{"formula": "NbV5Mo2", "sg": "I4/mmm", "xc": "r2SCAN", "E_f [eV atom⁻¹]": -0.04}
{"formula": "GdThB8", "sg": "No. 65", "xc": "r2SCAN", "E_f [eV atom⁻¹]": -0.65}
{"formula": "C4H4AgF4N2NbO", "sg": "No. 64", "xc": "r2SCAN+rVV10", "E_f [eV atom⁻¹]": -1.13}
{"formula": "ordered Ga0.25Al0.75Sb", "sg": "No. 215", "xc": "r2SCAN+rVV10", "E_f [eV atom⁻¹]": -0.23}
{"formula": "FrReBr6", "sg": "C2/c", "xc": "r2SCAN+rVV10", "E_f [eV atom⁻¹]": -0.82}
{"formula": "RbNiRhCl6", "sg": "No. 149", "xc": "r2SCAN+U+rVV10", "E_f [eV atom⁻¹]": -1.22}
{"formula": "ScNiRuSi2", "sg": "I-4m2", "xc": "r2SCAN", "E_f [eV atom⁻¹]": -0.83}
{"formula": "VPd5Pt6", "sg": "No. 71", "xc": "r2SCAN", "E_f [eV atom⁻¹]": -0.21}
{"formula": "La2RuPd", "sg": "No. 123", "xc": "r2SCAN", "E_f [eV atom⁻¹]": -0.49}
{"formula": "CsVO2(NO3)2", "sg": "No. 19", "xc": "r2SCAN", "E_f [eV atom⁻¹]": -1.24}
{"formula": "ZrCoGe3", "sg": "No. 57", "xc": "r2SCAN", "E_f [eV atom⁻¹]": -0.40}
{"formula": "CuC2N3", "sg": "No. 63", "xc": "r2SCAN+rVV10", "E_f [eV atom⁻¹]": 0.32}